DFT results

compound, system, method, remark, formation energy (against SiH4(g) and H2(g)) [eV], change in adsorption energy from the clean surface (positive if weaker) [eV]
atomic Si on Si-precovered Ru(0001) (11.8 Si/nm²), 1.02 nm² surface supercell, RPBE//rev-vdW-DF2, the same calculation in rev-vdW-DF2 missed its lab check on clean surfaces; the layer has a lower arrangement that the search missed, -0.53, 0.32